Calculated properties

AuSnSbTe3 in P2_1/m, monoclinic, 197Au Mössbauer parameters by r²SCAN+rVV10 => nuclear quadrupole splitting of Au -1.10 mm/s, principal EFG component Vzz at the Au site -9.09 ×10²¹ V/m², EFG asymmetry parameter η at the Au site 0.96
Fe3Pd6Au in P2_1/m, monoclinic, 197Au Mössbauer parameters by DFT (r2SCAN) => nuclear quadrupole splitting of Au 0.55 mm/s, principal EFG component Vzz at the Au site 5.21 ×10²¹ V/m², EFG asymmetry parameter η at the Au site 0.03
K2AuSbCl6 in P1, triclinic, 197Au Mössbauer parameters by r²SCAN+rVV10 => nuclear quadrupole splitting of Au -3.98 mm/s, principal EFG component Vzz at the Au site -37.3 ×10²¹ V/m², EFG asymmetry parameter η at the Au site 0.21
Mn3IrGe in P2_13, cubic, 193Ir Mössbauer parameters by DFT (r2SCAN) => nuclear quadrupole splitting of Ir 1.19 mm/s, principal EFG component Vzz at the Ir site 6.81 ×10²¹ V/m², EFG asymmetry parameter η at the Ir site 0.93
SmAuAs2 in Cmce, 197Au Mössbauer spectrum by DFT (r2SCAN) => nuclear quadrupole splitting of Au 0.51 mm/s, principal EFG component Vzz at the Au site 4.73 ×10²¹ V/m², EFG asymmetry parameter η at the Au site 0.28
Co2NiIr in I-4m2, tetragonal, 193Ir Mössbauer parameters by DFT (r2SCAN) => nuclear quadrupole splitting of Ir -0.07 mm/s, principal EFG component Vzz at the Ir site -0.48 ×10²¹ V/m², EFG asymmetry parameter η at the Ir site 0.00
EuAu2Ge2 in I4/mmm, tetragonal, 197Au Mössbauer parameters by DFT (r2SCAN) => nuclear quadrupole splitting of Au -0.54 mm/s, principal EFG component Vzz at the Au site -5.11 ×10²¹ V/m², EFG asymmetry parameter η at the Au site 0.01
Ti2AuO in Cmcm, orthorhombic, 197Au Mössbauer parameters by DFT (r2SCAN) => nuclear quadrupole splitting of Au 2.37 mm/s, principal EFG component Vzz at the Au site 22.1 ×10²¹ V/m², EFG asymmetry parameter η at the Au site 0.28
TiIrSn in Pnma, orthorhombic, 193Ir Mössbauer parameters by DFT (r2SCAN) => nuclear quadrupole splitting of Ir 1.77 mm/s, principal EFG component Vzz at the Ir site 10.1 ×10²¹ V/m², EFG asymmetry parameter η at the Ir site 0.93
KAu3S2 in P-3m1, 197Au Mössbauer spectrum by r²SCAN+rVV10 => nuclear quadrupole splitting of Au -4.43 mm/s, principal EFG component Vzz at the Au site -41.6 ×10²¹ V/m², EFG asymmetry parameter η at the Au site 0.14
La2IrAl3 in P63/mmc, 193Ir Mössbauer spectrum by DFT (r2SCAN) => nuclear quadrupole splitting of Ir 0.78 mm/s, principal EFG component Vzz at the Ir site 5.05 ×10²¹ V/m², EFG asymmetry parameter η at the Ir site 0.00
La8CoRuIr2 in P2/m, monoclinic, 193Ir Mössbauer parameters by DFT (r2SCAN) => nuclear quadrupole splitting of Ir -1.97 mm/s, principal EFG component Vzz at the Ir site -11.2 ×10²¹ V/m², EFG asymmetry parameter η at the Ir site 0.96
La2Au2Al3 in C2/m, monoclinic, 197Au Mössbauer parameters by DFT (r2SCAN) => nuclear quadrupole splitting of Au 1.41 mm/s, principal EFG component Vzz at the Au site 13.3 ×10²¹ V/m², EFG asymmetry parameter η at the Au site 0.07
Cu3Au2 in Immm, orthorhombic, 197Au Mössbauer parameters by DFT (r2SCAN) => nuclear quadrupole splitting of Au -1.12 mm/s, principal EFG component Vzz at the Au site -9.38 ×10²¹ V/m², EFG asymmetry parameter η at the Au site 0.90
Sc3Ir2Zn3 in P-62m, hexagonal, 193Ir Mössbauer parameters by DFT (r2SCAN) => nuclear quadrupole splitting of Ir 3.37 mm/s, principal EFG component Vzz at the Ir site 21.8 ×10²¹ V/m², EFG asymmetry parameter η at the Ir site 0.00
Ti5Fe4Au in P4/mmm, tetragonal, 197Au Mössbauer parameters by DFT (r2SCAN) => nuclear quadrupole splitting of Au -1.48 mm/s, principal EFG component Vzz at the Au site -13.9 ×10²¹ V/m², EFG asymmetry parameter η at the Au site 0.00
Sc4Ir2Ag in R-3m, 193Ir Mössbauer spectrum by DFT (r2SCAN) => nuclear quadrupole splitting of Ir 0.61 mm/s, principal EFG component Vzz at the Ir site 3.99 ×10²¹ V/m², EFG asymmetry parameter η at the Ir site 0.00
Ca5Au2Zn in I4/mcm, tetragonal, 197Au Mössbauer parameters by DFT (r2SCAN) => nuclear quadrupole splitting of Au -1.12 mm/s, principal EFG component Vzz at the Au site -10.4 ×10²¹ V/m², EFG asymmetry parameter η at the Au site 0.20
AuGaSi in C2/m, 197Au Mössbauer spectrum by DFT (r2SCAN) => nuclear quadrupole splitting of Au 2.43 mm/s, principal EFG component Vzz at the Au site 20.6 ×10²¹ V/m², EFG asymmetry parameter η at the Au site 0.84
SrAuZn2In in Imm2, 197Au Mössbauer spectrum by DFT (r2SCAN) => nuclear quadrupole splitting of Au 1.26 mm/s, principal EFG component Vzz at the Au site 10.3 ×10²¹ V/m², EFG asymmetry parameter η at the Au site 0.99
BaAuIn5 in P4/mmm, tetragonal, 197Au Mössbauer parameters by DFT (r2SCAN) => nuclear quadrupole splitting of Au 0.01 mm/s, principal EFG component Vzz at the Au site 0.107 ×10²¹ V/m², EFG asymmetry parameter η at the Au site 0.00
Cu2Au4Al in I4/mmm, 197Au Mössbauer spectrum by DFT (r2SCAN) => nuclear quadrupole splitting of Au 1.66 mm/s, principal EFG component Vzz at the Au site 14.7 ×10²¹ V/m², EFG asymmetry parameter η at the Au site 0.60
YIr2In5 in Immm, orthorhombic, 193Ir Mössbauer parameters by DFT (r2SCAN) => nuclear quadrupole splitting of Ir 2.75 mm/s, principal EFG component Vzz at the Ir site 17.5 ×10²¹ V/m², EFG asymmetry parameter η at the Ir site 0.33
AuSn in Fddd, orthorhombic, 197Au Mössbauer parameters by DFT (r2SCAN) => nuclear quadrupole splitting of Au 1.15 mm/s, principal EFG component Vzz at the Au site 10.8 ×10²¹ V/m², EFG asymmetry parameter η at the Au site 0.17
AuIn2PuO8 in C2/m, 197Au Mössbauer spectrum by DFT (r2SCAN) => nuclear quadrupole splitting of Au 0.61 mm/s, principal EFG component Vzz at the Au site 5.37 ×10²¹ V/m², EFG asymmetry parameter η at the Au site 0.68
Cm6IrCl11 in C2/m, monoclinic, 193Ir Mössbauer parameters by r²SCAN+rVV10 => nuclear quadrupole splitting of Ir 16.45 mm/s, principal EFG component Vzz at the Ir site 107 ×10²¹ V/m², EFG asymmetry parameter η at the Ir site 0.08
CaAuZnSi2 in I-4m2, tetragonal, 197Au Mössbauer parameters by DFT (r2SCAN) => nuclear quadrupole splitting of Au -1.32 mm/s, principal EFG component Vzz at the Au site -12.5 ×10²¹ V/m², EFG asymmetry parameter η at the Au site 0.00
Ba8AlSn2 in C2/m, monoclinic, 119Sn Mössbauer parameters by DFT (r2SCAN) => nuclear quadrupole splitting of Sn 0.40 mm/s, principal EFG component Vzz at the Sn site -4.52 ×10²¹ V/m², EFG asymmetry parameter η at the Sn site 0.68
NbMn4Ir in F-43m, cubic, 193Ir Mössbauer parameters by DFT (r2SCAN) => nuclear quadrupole splitting of Ir -0.41 mm/s, principal EFG component Vzz at the Ir site -2.65 ×10²¹ V/m², EFG asymmetry parameter η at the Ir site 0.00
Yb2Pd3AuSi4 in P-4m2, tetragonal, 197Au Mössbauer parameters by DFT (r2SCAN) => nuclear quadrupole splitting of Au -0.10 mm/s, principal EFG component Vzz at the Au site -0.95 ×10²¹ V/m², EFG asymmetry parameter η at the Au site 0.00
BaPtAuZn2 in I4mm, tetragonal, 197Au Mössbauer parameters by DFT (r2SCAN) => nuclear quadrupole splitting of Au -2.01 mm/s, principal EFG component Vzz at the Au site -18.9 ×10²¹ V/m², EFG asymmetry parameter η at the Au site 0.00
La2Pd3Au in Fmmm, orthorhombic, 197Au Mössbauer parameters by DFT (r2SCAN) => nuclear quadrupole splitting of Au 3.27 mm/s, principal EFG component Vzz at the Au site 30.1 ×10²¹ V/m², EFG asymmetry parameter η at the Au site 0.40